Computed values

We ran BLYP on HfTiGeSiO8 (Pm) (remark: doubtful: it includes the strain energy of another functional's geometry) and found that its ΔE_mix vs. Pm HfGe2SiO8 and Pm HfTi2SiO8 is -3.018 meV per atom.